Crystal & Space group & System & Theory & Cell volume per atom [Å^3/atom] \\
\hline
Cs2HfBr5I & I4mm, no. 107 & uniaxially strained by +2% along [110] & r2SCAN meta-GGA & 38.8 \\